Computed values

## Y3CoTe(010) surface [P21/m, monoclinic], 9.7 Å film
HISS+SOC results
calculated band gap: 0.0 eV

## SrRu2IrGa4 [R-3m, rhombohedral], neutral gallium-site vacancy (V_Ga) (4-fold site), 32-atom cell
HSE06 results
electronic density of states near the Fermi level (within about 0.4 eV): 0.416 states/eV per atom

## Mg3AuZn8 [Cm, monoclinic], neutral gold-on-zinc antisite (Au_Zn) (site 3 of 4), 36-atom cell, from the pure elements
r2SCAN-L results
remark: doubtful: it includes the strain energy of another functional's geometry
formation energy E_f: -0.6 eV

## Sr2NiPdSe4 [C2/m, monoclinic]
r²SCAN results
remark: doubtful: the gap is so narrow that the bands may be crossed or inverted
calculated band gap: 0.1 eV

## NiCuAl4 [P-3m1, trigonal], neutral copper-site vacancy (V_Cu), 24-atom cell
rVV10 results
electronic density of states near the Fermi level (within about 0.4 eV): 0.405 states/eV per atom

## Pd10Au2In3Bi [Pmmm, orthorhombic]
PET-OMAD-S (machine-learned potential) results
bulk modulus: 154 GPa

## Ir6Al2B(111) surface [Fm-3m, cubic], 13.6 Å film
HSE06 results
work function φ: 5.3 eV

## ScFe2CP [Cmcm, orthorhombic], zirconium atom occupying a scandium lattice site (Zr_Sc), 1 in 6
HISS results
electronic density of states near the Fermi level (within about 0.4 eV): 0.267 states/eV per atom